Calculated properties

Compound & Symmetry & Case & Functional & Remark & Result \\
\hline
Li2HgS2 & I4/mmm, no. 139 & - & DFT-PBEsol & - & lowest ω_opt(Γ) (< 0 if imaginary) -51.62 1/cm \\
hexagonal vanadium diboride & - & +3% shear, axes [0001] and [1-100] & PET-MAD-S 1.6 (machine-learned potential) & - & lowest ω_opt(Γ) (< 0 if imaginary) 433.2 1/cm \\
RbKSb2S4 & C2, no. 5 & - & SG4 & - & lowest ω_opt(Γ) (< 0 if imaginary) 40.35 1/cm \\
NiS2 & Pnnm & on the lattice of NiSe2 & DFT-PBEsol & - & lowest ω_opt(Γ) (< 0 if imaginary) 71.06 1/cm \\
ZrAs2O6F2 & P-3m1, no. 164 & at 6 GPa & r2SCAN+D3(BJ) & doubtful: two programs disagree under rVV10 & lowest ω_opt(Γ) (< 0 if imaginary) 67.74 1/cm \\
sulphur dioxide & P1, no. 1 & - & rVV10 & - & lowest ω_opt(Γ) (< 0 if imaginary) 51.08 1/cm \\
ZrCu2Sn & Fm-3m, no. 225 & - & HSE12 & - & lowest ω_opt(Γ) (< 0 if imaginary) 131.7 1/cm \\
MgZnSi2Sb3P & P1, no. 1 & - & DFT-r2SCAN & - & lowest ω_opt(Γ) (< 0 if imaginary) 62.96 1/cm \\
HgZnSi2P4 & I-4, no. 82 & - & DFT-PBEsol & - & lowest ω_opt(Γ) (< 0 if imaginary) 65.61 1/cm; ε_∞ (isotropic average) 12.34; isotropic average of the lattice thermal conductivity tensor at 300 K 9.415 W/(m·K); κ_L perpendicular to c at 300 K 9.917 W/(m·K); c-axis lattice thermal conductivity at 300 K 8.410 W/(m·K); directionally averaged lattice thermal conductivity at 300 K without isotope scattering 9.624 W/(m·K) \\
MgCu2SiSeTe3 & Cm, no. 8 & biaxially strained by +2.25% in the (001) plane, cell otherwise fixed & PET-MAD-S 1.6 (machine-learned potential) & - & lowest ω_opt(Γ) (< 0 if imaginary) 59.12 1/cm \\
tetradymite-type Bi2Te2Se & R-3m, no. 166 & +1.5% uniaxial strain parallel to [1-100] & DFT (LDA) & - & lowest ω_opt(Γ) (< 0 if imaginary) 42.19 1/cm \\
CaCu2SiTe4 & I-42m, no. 121 & - & DFT (LDA) & - & lowest ω_opt(Γ) (< 0 if imaginary) 14.29 1/cm \\